Simulation summary

Compound & Symmetry & System & Functional & Remark & Result \\
\hline
CuCa$_{2}$SrF$_{8}$ & No. 2 & neutral H interstitial, 36-atom supercell & DFT-r2SCAN & - & net spin magnetization integrated over the cell 2 μ_B; maximum local spin moment 0.632 μ_B \\
Sr$_{2}$OTe & No. 129 & Bi substituting for Te, 1/8 substitution & EV93 & - & net spin magnetization integrated over the cell 0.993 μ_B \\
RhFrF$_{6}$ & No. 148 & O substituting for F, 1/18 substitution & DFT-r2SCAN & - & net spin magnetization integrated over the cell 7 μ_B; maximum local spin moment 1.181 μ_B \\
AlCoMn$_{2}$ & No. 216 & Au substituting for Al, 1/8 substitution & DFT (LDA) & doubtful: the moment doesn't fit the electron count, so bands are partly filled on this k-mesh & net spin magnetization integrated over the cell 52.95 μ_B; maximum local spin moment 2.943 μ_B \\
ordered GaTe$_{0.5}$S$_{0.5}$ & No. 8 & Zn substituting for Ga (site 1 of 6), 1/18 substitution & rVV10 & doubtful & net spin magnetization integrated over the cell 0.499 μ_B; maximum local spin moment 0.058 μ_B \\
AlRbS$_{2}$ & No. 40 & I substituting for S (5-fold site), 1/16 substitution & PBEsol+D3(BJ) & - & net spin magnetization integrated over the cell 1 μ_B; maximum local spin moment 0.233 μ_B \\
HgCdMgTe$_{3}$ & No. 115 & vanadium substituting for Cd, 1/4 substitution & PBEsol+SOC & doubtful: the moment doesn't fit the electron count, so bands are partly filled on this k-mesh & net spin magnetization integrated over the cell 2.843 μ_B; maximum local spin moment 2.438 μ_B; maximum on-site orbital magnetic moment (absolute value) 0.030 μ_B \\
trirutile-type Ta$_{2}$MgO$_{6}$ & - & C substituting for O (site 1 of 2), 1/24 substitution & DFT-PBEsol & - & net spin magnetization integrated over the cell 2 μ_B; maximum local spin moment 1.001 μ_B \\
ordered Ta$_{0.75}$Nb$_{0.25}$Co$_{2}$ & No. 156 & Fe substituting for Co (site 3 of 4), 1/24 substitution & DFT-r2SCAN & doubtful & net spin magnetization integrated over the cell 39.25 μ_B \\
Al$_{3}$Ru$_{6}$NbTi$_{2}$ & No. 164 & Mn substituting for Nb, 1/4 substitution & DFT-PBEsol & doubtful & net spin magnetization integrated over the cell 2.28 μ_B \\
Cs6OTe2 & Fm-3m & As substituting for Te, 25% As & DD-r2SCANH & - & net spin magnetization integrated over the cell 1 μ_B; maximum local spin moment 0.915 μ_B \\
CaF2 & Fm-3m & Bi substituting for Ca, 1 in 16 & DFT-PBEsol & - & net spin magnetization integrated over the cell 1 μ_B; maximum local spin moment 0.301 μ_B \\
IrCa$_{4}$O$_{6}$ & No. 167 & Cd substituting for Ir, 1/4 substitution & optB86b-vdW+U & - & net spin magnetization integrated over the cell 5.001 μ_B; maximum local spin moment 0.963 μ_B \\
InGd$_{3}$O$_{6}$ & No. 36 & neutral Gd monovacancy (site 1 of 2), 40-atom supercell & DFT-r2SCAN & - & net spin magnetization integrated over the cell 74 μ_B; maximum local spin moment 6.739 μ_B \\
ScSi2NbO8 & I-4 & Ga substituting for Si (site 2 of 2), 1 in 4 & rev-vdW-DF2 & - & net spin magnetization integrated over the cell 0.938 μ_B; maximum local spin moment 0.090 μ_B \\
ordered In$_{0.25}$Al$_{0.75}$P & No. 160 & Cd substituting for In, 1/4 substitution & DFT-PBEsol & doubtful: the moment doesn't fit the electron count, so bands are partly filled on this k-mesh & net spin magnetization integrated over the cell 0.556 μ_B; maximum local spin moment 0.089 μ_B \\
MgSe & No. 59 & Ag substituting for Mg (site 2 of 2), 1/24 substitution & optB86b-vdW & - & net spin magnetization integrated over the cell 1.001 μ_B; maximum local spin moment 0.182 μ_B \\
Al$_{2}$Ga$_{2}$P$_{3}$Sb & No. 156 & Ge substituting for Al (next to 3 P and 1 Sb), x_Ge = 12.5% & DFT-PBEsol & doubtful & net spin magnetization integrated over the cell 0.238 μ_B; maximum local spin moment 0.035 μ_B \\
gamma-GaSe & - & Cr substituting for Se (site 1 of 2), 1/14 substitution & TASK & - & net spin magnetization integrated over the cell 4.001 μ_B; maximum local spin moment 4.179 μ_B \\
BeCa$_{2}$N$_{2}$ & No. 139 & C substituting for N, 1/10 substitution & mBJ & - & net spin magnetization integrated over the cell 1 μ_B; maximum local spin moment 0.410 μ_B \\
RhIrB2O6 & R-3 & Pt substituting for Ir, 1 in 4 & MS0 & - & net spin magnetization integrated over the cell 0.999 μ_B; maximum local spin moment 0.499 μ_B \\
TiO$_{2}$(B) & No. 12 & Bi substituting for Ti (5-fold site), 1/12 substitution & DFT-r2SCAN & - & net spin magnetization integrated over the cell 1 μ_B; maximum local spin moment 0.137 μ_B \\
NbTeBr$_{3}$ & No. 13 & neutral Br monovacancy (site 1 of 3), 40-atom supercell & r2SCAN+D3(BJ) & - & net spin magnetization integrated over the cell 1 μ_B; maximum local spin moment 0.637 μ_B \\
Pd$_{4}$Ba$_{2}$SbS$_{7}$ & No. 1 & distant pair & HISS & doubtful & net spin magnetization integrated over the cell 0.000 μ_B \\